Computed values

SnSSe, atomically thin sheet, +0.75% uniaxial strain in its plane, at right angles to a shortest lattice vector
functional: HSE06@PBE
conduction band minimum below the vacuum level: 5.17 eV

Ca2TiSnO6 (space group #123)
functional: HSE06
theoretical band gap Eg: 3.37 eV

ScInAlN3 (space group #107)
functional: SevenNet-0 (machine-learned potential)
enthalpy of formation: -0.84 eV/atom

germanium difluoride (space group #19), -1% biaxial strain in the (100) plane
functional: rev-vdW-DF2
hole effective mass (harmonic mean over directions): 2.362 m_0
ΔE vs. the undeformed cell: 0.392 meV per atom
half-trace of the in-plane stress tensor (compression negative): -0.264 GPa